{"formula": "CH3N(CH3)CH2C(CH3)O adsorbed on Al/Cu-terminated θ-CuAl2(101)", "xc": "rev-vdW-DF2", "longest C-N bond length within the adsorbate [Å]": 1.50}